Simulation summary

1. Hf3NbZn2 (P4/mmm): DFT (r2SCAN) average interband ε₂ between 800 and 2500 nm 26
2. Sc3PtC (Imma): DFT (r2SCAN) average interband ε₂ between 800 and 2500 nm 26
3. Pd4Au3Ga (I4/mmm): DFT (r2SCAN) average interband ε₂ between 800 and 2500 nm 58
4. Ca2LaSbN (P4/mmm): DFT (r2SCAN) average interband ε₂ between 800 and 2500 nm 7.1
5. WRuPd (Cmcm): DFT (r2SCAN) average interband ε₂ between 800 and 2500 nm 52
6. Sc3Ni4Ga2 (C2/m): DFT (r2SCAN) average interband ε₂ between 800 and 2500 nm 37
7. YZr2InN (P4/mmm): DFT (r2SCAN) average interband ε₂ between 800 and 2500 nm 19
8. La2NiRu2 (Immm): DFT (r2SCAN) average interband ε₂ between 800 and 2500 nm 29
9. CaPd3PtB (P6/mmm): DFT (r2SCAN) average interband ε₂ between 800 and 2500 nm 31
10. Sc3Ru2Cd (P4/mmm): DFT (r2SCAN) average interband ε₂ between 800 and 2500 nm 22
11. La3Ir2In4 (P-6): DFT (r2SCAN) average interband ε₂ between 800 and 2500 nm 32
12. Zr2RhPd5 (Pbam): DFT (r2SCAN) average interband ε₂ between 800 and 2500 nm 7.2